We ran HSE06 on CsLiZrF₆ (space group P312) (biaxial ε∥ = -3%, (0001) plane) and found that its calculated smallest valence-to-conduction band gap at the same k-point is 9.171 eV, its directional harmonic mean hole mass ⟨1/mh*⟩⁻¹ is 1.980 m_0, its strain energy per atom is 6.711 meV per atom and its mean in-plane normal stress in the tension-positive convention is -1.658 GPa.